Computed values

[HSE06] Ba(IO₃)(NO₃) (space group Pmn2₁, No. 31): calculated minimum direct band gap = 4.81 eV
[HSE06] CsBi₄F₁₃ (space group I4̄, No. 82): calculated energy gap = 6.47 eV
[r²SCAN+rVV10] Hf₅N₄Se₄ (space group P2/m, No. 10): cell volume per atom = 17.1 A^3/atom
[r2SCAN] CaRhSi (space group Pnma, No. 62): cell volume per atom = 17.9 A^3/atom